DFT-r2SCAN run on (010)-oriented monoclinic Y6Sb5Se surface (C2/m), 12.8 Å slab finished: work function = 3.88 eV